Simulation summary

formula; space group; case; theory; remark; result
BaSrScO3Cl; P-421m; Zr-for-Sc substitution; the study of a defect (r2SCAN, against HSE06's band edges, with one trapped carrier's self-interaction removed); -; mid-gap defect formation energy in the most favourable chemical-potential limit -1.16 eV
CsAg2VSe3S; Ama2; -; DFT-r2SCAN; -; calculated smallest direct gap 1.18 eV
KSe2; I4/mcm; -; r2SCAN+rVV10; the magnetic order is undecided; net spin moment 0.08 Bohr magnetons per atom
Ta2IrAl3; R-3m; -; DFT-r2SCAN; -; "rms Fermi velocity 3.73 10⁵ m/s; plasma energy along the a direction 3.64 eV; unscreened plasma frequency along b 3.64 eV; ω_p (E ∥ c) 3.80 eV"
In3GaSe3; Pnnm; -; r2SCAN+rVV10; -; V/N 26.6 Å³ per atom
SnSbF7; P-1; -; DFT-r2SCAN; -; net spin moment 0.00 Bohr magnetons per atom
(211)-oriented Fe3Pd surface; Fm-3m; -; DFT-r2SCAN; -; γ_surf 2.16 J m-2
CaAl2Te4; I422; neutral Te-site vacancy, Te-rich; DFT-r2SCAN; -; formation energy E_f 2.60 eV